Computed values

Crystal; Case; Theory; Si-Si distance at the transition state (a bond that the reaction forms) [Å]; F-Si distance at the transition state (a bond that the reaction forms) [Å]; Si-F distance at the transition state (a bond that the reaction breaks) [Å]
otherwise Cl-passivated Si(001)-(2 × 1) surface; reaction SiF4(g) → SiF3* + F* (dissociative adsorption) at the two atoms of one dimer (bare Si and bare Si), 2.36 nm² supercell; r²SCAN+rVV10; 2.84; 1.91; 1.72